Simulation summary

HgCd$_2$ in I4/mmm
functional: DFT (r2SCAN)
minimum Cd–Cd interatomic distance: 2.87 Å
NN Hg–Cd separation: 2.88 Å